DFT results

LAK on r2SCAN geometries run on amorphous Ga2O3, O atom (bonded to 3 Ga; 2.61 Å from the defect) at an O vacancy holding one H (charge -1; as H on metal; the missing O was bonded to 3 Ga; nearest metals Ga at 1.9 Å, Ga at 2.0 Å, Ga at 2.2 Å, Ga at 3.0 Å and Ga at 3.2 Å) (remark: such values missed their lab check; a learned potential made the glass; metals trap two of the electrons) finished: ¹⁷O quadrupolar coupling constant C_Q = 5.19 MHz
r2SCAN molecular dynamics run on hydroxylated α-Al2O3(0001), with 15.3 bridging OH per nm², one impact of a neutral 25 eV Ar atom, incident along the normal, aimed at a point 0.1 Å from the highest Al atom, on a line that passes 1.63 Å from H 0.8 Å above the top and 1.67 Å from H 0.8 Å above the top, slab at 0 K (remark: one trajectory, not a mean) finished: max. Ar depth relative to the highest host atom (positive below, negative above) = -0.47 Å, shortest distance reached between the projectile and any aluminum atom = 1.64 Å, shortest distance reached between the projectile and any hydrogen atom = 1.89 Å, shortest distance reached between the projectile and any oxygen atom = 1.93 Å
DFT-r2SCAN run on interstitial N at the Σ5 (310)[001] symmetric tilt grain boundary in bcc Mo, one N per 0.31 nm² of grain boundary, 0 K tensile test along the boundary normal without Poisson contraction, 52-site bicrystal, smallest width 5.2 Å, boundary separation 13 Å, strain referenced to the pristine bicrystal length, tensile positive finished: σ_n at ε = 0% = -2.8 GPa, σ_n at ε = 3% = 9.5 GPa, σ_n at ε = 6% = 19.0 GPa, σ_n at ε = 9% = 26.0 GPa, σ_n at ε = 9.75% = 23.8 GPa, σ_n at ε = 10.5% = 24.9 GPa
RPBE on r2SCAN geometries run on hexagonal VN (vanadium mononitride) [#187], Ti in solid solution, Δμ_i ≤ 0 and vacancy E_f ≥ 0 as the only bounds on the rich limits, no limits from other compounds (remark: the same calculation in r2SCAN missed its lab check) finished: equilibrium activation energy for diffusion by the V vacancy mechanism, relative to its most stable site (V-rich limit) = 6.15 eV, equilibrium activation energy Q for diffusion via V vacancies in the N-rich limit, measured from its lowest-energy site = 4.20 eV
r2SCAN+rVV10 run on Wulff shape of tetragonal (P42/nmc) Hf0.5Zr0.5O2, indexed on the primitive cell, with water at a chemical potential of -1.0 eV from a free molecule's energy at 0 K, built from the faces (001), (100), (101), (110), (112) (remark: not checked against measurements) finished: fractional surface area of the (001) facets = 4 %, fractional surface area of the (100) facets = 7 %
DFT-r2SCAN run on amorphous oxide of Ga and Zn in the atomic ratio 5:1, Zn atom (bonded to 4 O; 3.86 Å from the defect) at an O vacancy holding two H (charge 0; as two H on metals; the missing O was bonded to 3 Ga; nearest metals Ga at 1.9 Å, Ga at 2.1 Å, Ga at 2.6 Å, Ga at 3.0 Å and Ga at 3.4 Å) (remark: not checked against measurements; a learned potential made the glass; with the core hole its sign may differ) finished: initial-state Zn 1s core-level binding energy shift relative to the Zn average in the defect-free film = -0.01 eV, Zn 1s binding energy shift without final-state effects, relative to the same atom in the absence of the defect = 0.16 eV
r2SCAN on r2SCAN+rVV10 geometries run on amorphous As2Se3, reaction Se-Se + H2 → Se-H + H-Se of one molecule with one Se-Se bond, at one 2.37 Å bond picked for a low product, with the attacked Se bonded to 1 Se and 1 As, and the leaving Se to 1 Se and 1 As at an angle of 97° to the bond (remark: the same calculation in r2SCAN+rVV10 missed its lab check on reaction energies; a learned potential made the glass) finished: ΔE_rxn (vs. free molecule + empty glass, negative = favourable) = 0.10 eV
r2SCAN+rVV10 run on hydroxylated anatase TiO2(001) surface (4.7 terminal OH/nm²), Cl atom (bonded to Si; accepting an H bond from O) of intact adsorbed SiH2Cl2, surface coverage 0.78 nm⁻² (remark: the real surface's full reconstruction is left out; partly dissociated, with a bond stretched by over 18%) finished: Cl–Si bond length = 2.07 Å, H-to-acceptor distance in the hydrogen bond received from oxygen = 2.50 Å, height along the surface normal, measured from the adsorbate-free slab's topmost heavy atom = 1.8 Å